DFT results

hybrid DFT (HSE06) gives SrSiO3 [P-1] a calculated lowest direct bandgap of 6.19 eV.
r²SCAN+rVV10 predicts that Ba<sub>5</sub>In<sub>2</sub>I<sub>2</sub> [Cmce] has a calculated band gap of 0.0 eV.
r²SCAN+rVV10 predicts that AgSb<sub>2</sub>Te<sub>4</sub> [R-3m] has a minimum swap energy ΔE<sub>swap</sub> over pairs of unlike atoms of 0.64 eV.
DFT (r2SCAN) predicts that K2PtIn [P4/nmm] has a ρ of 4.30 g/cm³, an energy above the lowest-energy combination of other phases of 28 meV atom⁻¹, a cohesive energy of 2.75 eV atom⁻¹ and an electronic density of states at the Fermi level N(E<sub>F</sub>) of 0.47 per eV per atom.